[DFT-PBEsol] Σ5 (310)[001] symmetric tilt grain boundary in CsCl-type NiAl containing interstitial N, solute coverage of one atom per 0.78 nm² (remark: not checked against measurements): change in ideal work of separation per segregant atom, Rice-Wang thermodynamic model, segregant at its most favourable site on either fracture surface (negative if embrittling) = -1.14 eV
[transition-state theory on optB88-vdW//r2SCAN+rVV10] AlN(0001) with 3/4 ML NH2 and 1/4 ML NH3 on the top-layer Al atoms, reaction N-H* + HfCpCl3 → N-HfCl3* + CpH (HfCpCl3 = trichloro(cyclopentadienyl)hafnium), in-plane cell area 1.00 nm², pressure of the gas 10 Pa (remark: r2SCAN+rVV10 missed its lab check on sticking probabilities; the polar slab has an unscreened field; the saddle may be that of another motion; with estimated vibrations): log10 of the surface reaction rate constant relative to the adsorbed state, k in s⁻¹, T = 250 °C = -3.8
[r2SCAN+rVV10] adsorption structure of C2H6 on dehydrated a-SiO2 bearing 1.4 free OH nm⁻² and strained, surface-exposed silicon atoms, associative (non-dissociative) adsorption at 0.69 nm⁻² (remark: this method missed its lab check; one small patch, and a learned potential made the glass; the surface is metastable, as it has a lower form): adsorption energy, negative when adsorption is favourable = -0.34 eV
[ωB97M-V//ωB97X-D3(BJ)] reaction VO2Cl(g) → VO2(g) + Cl(g) (remark: not checked against measurements; unsure, as CCSD(T) disagrees): bond dissociation energy (BDE) at 0 K = 4.11 eV